A neutral O-site vacancy (site 2 of 4) in Pb₂HfTiO₆ (Cm) (vs. pure elements, 30 atoms/cell) was studied in r²SCAN, where its formation energy equals 5.5 eV. the Cu₃Sn(112̄0) surface (P6₃/mmc) (13.7 Å thin film) was studied in GGA-PBEsol, where its surface energy equals 1.2 J/m².